- α-BaZn2As2 (space group Pnma), (001) surface, ending in Ba over As: r²SCAN surface energy per unit area 0.7 J m⁻²